crystal & symmetry & system & functional & heat of solution of sodium on the magnesium sublattice [eV] & enthalpy of solution of Na substituting for Mg at the solubility limit [eV] & Na_Mg defect relaxation volume ΔV$_{rel}$ [Å^3] & binding energy between a vacancy and substitutional sodium on the magnesium site [eV] \\
\hline
AlB2-type magnesium diboride & P6/mmm & dilute Na solute & r2SCAN & 1.43 & 1.43 & 2.8 & 0.18 \\